When trigonal In₂N [P3m1] is calculated with r2SCAN+rVV10, the width of the energy window where the principal components of Re ε differ in sign is 0.12 eV, the C* value in CIELAB colour space is 7, the perceptual lightness L* is 87, the redness (a*) is -3, the b* component in CIE L*a*b* color space is 7 and the smallest principal plasma frequency ħω_p is 1.27 eV.

We ran DFT-PBEsol on tetragonal Be₂CuRu [P4/mmm] and found that its ΔEf is -0.18 eV per atom.

When ZnSc2S4 [Fd-3m] is calculated with r2SCAN+rVV10, the frequency of the lowest Γ-point optical mode is 100 cm-1 and the highest phonon frequency is 405 cm-1.

We ran HSE06 with spin-orbit coupling on B3 AgF and found that its energy gap Eg from HSE06 with spin-orbit interaction is 1.73 eV, its E_inv (HSE06, negative for inverted bands) is 1.73 eV and its HSE06 topological band gap is 0.00 eV.

We ran DFT-r2SCAN on trigonal Li₂ReRh₃Ru₂ [P3m1] and found that its cell volume per atom is 13.7 Å³ per atom.

We ran r2SCAN+rVV10 on hexagonal AlGeLiO₄ [P6₄22] (remark: without LO-TO splitting) and found that its top zone-centre optical mode is 1000 cm-1.

We ran the Bethe-Salpeter equation (on r2SCAN's bands) on rhombohedral BiCsF₆ [R3̄] (gap: G0W0) and found that its BSE-calculated electron–hole binding energy of the lowest-lying spin-singlet exciton is 3.286 eV, its energy offset ΔE of the lowest optically bright exciton from the lowest singlet state is 687 meV, its first bright exciton's total oscillator strength is 0.84 per nm³, its oscillator strength of the first bright exciton along its strongest polarization direction is 1.3 per nm³ and its ΔEST is 353.4 meV.

When rhombohedral Bi₂C₃N₆ [R3̄c] is calculated with DFT-r2SCAN, the crystallographic density Dx is 4.48 g/cm³, the decomposition energy ΔEd (compound minus competing phases) is 242 meV/atom and the cohesive energy Ec is 4.86 eV per atom.

When cubic H₆InK₂Rh [Fm3̄m] is calculated with DFT-HSE06, the cell volume per atom is 13.8 Å³ per atom.

We ran r2SCAN+rVV10 on monoclinic P₂S₆Zn₂ [C2/m] and found that its frequency of the lowest Γ-point optical mode is 57 cm-1 and its highest Γ-point phonon frequency including LO–TO splitting is 603 cm-1.

When orthorhombic HgK₂Te₂ [Ibam] is calculated with r2SCAN, of the electrons alone, at long wavelengths, the optical birefringence is 0.361 and the refractive index is 2.292.

We ran DFT-r2SCAN on rhombohedral AsBHg₆O₇ [R3] and found that its ΔEf is -0.90 eV per atom.

When KBeP [P63/mmc] is calculated with DFT-HSE06, the computed Eg^dir is 1.96 eV, the crystallographic density Dx is 2.11 g/cm³ and the decomposition energy ΔEd (compound minus competing phases) is 30 meV/atom.

When orthorhombic RuY₂ [Pnma] is calculated with DFT-r2SCAN, the ΔEf is -0.28 eV per atom.

We ran DFT-HSE06 on cubic Cs₂SbTl [Fm3̄m] and found that its ΔEf is -0.12 eV per atom.

When monoclinic La₂MgO₆Ti [P2₁/c] is calculated with DFT-r2SCAN, the electronic part of the relative permittivity (εel) is 4.81, the frequency of the lowest Γ-point optical mode is 86 cm-1, the highest Γ-point phonon frequency including LO–TO splitting is 711 cm-1, the lowest IR-active phonon frequency is 98 cm-1 and the birefringence in the static limit is 0.28.